Calculated properties

Formula & Symmetry & System & Theory & Remark & Result \\
\hline
D019 Mg$_3$Y & - & Mn$_{\mathrm{Mg}}$, 1 out of 18 & HSE06 & - & DOS near E$_F$ (about ±0.4 eV) 0.608 states/eV per atom; spin polarization near E$_F$ 0.06 %; net spin magnetisation per cell 3.743 Bohr magnetons; largest local spin magnetic moment μ$_{spin}$ 4.714 Bohr magnetons \\
ScPtGe & Pnma & - & r2SCAN & - & DOS near E$_F$ (about ±0.4 eV) 0.381 states/eV per atom \\
Y5Ni2Sn & Fmmm & - & PBEsol & - & DOS near E$_F$ (about ±0.4 eV) 1.055 states/eV per atom \\
ScNiAl & P31m & Ge$_{\mathrm{Al}}$, 1 out of 9 & optB88-vdW & - & DOS near E$_F$ (about ±0.4 eV) 0.668 states/eV per atom \\
YCuIn$_5$ & P4/mmm & In$_{\mathrm{Y}}^{0}$, supercell of 28 atoms & r2SCAN & - & DOS near E$_F$ (about ±0.4 eV) 0.402 states/eV per atom \\
Cu$_3$AlTe$_4$ & I$\bar{4}$2m & V$_{\mathrm{Cu}}^{0}$ (site 1 of 2), supercell of 32 atoms & LDA & - & DOS near E$_F$ (about ±0.4 eV) 0.604 states/eV per atom \\
U3Pt3Sn4 & I-43d & - & PBEsol & not the ground state & DOS near E$_F$ (about ±0.4 eV) 2.072 states/eV per atom; spin polarization near E$_F$ 45.24 %; largest local spin magnetic moment μ$_{spin}$ 0.907 Bohr magnetons \\
SrPt5Sb & P-1 & neutral Pt-on-Sb antisite, 42-atom cell & r²SCAN-L & - & DOS near E$_F$ (about ±0.4 eV) 0.741 states/eV per atom \\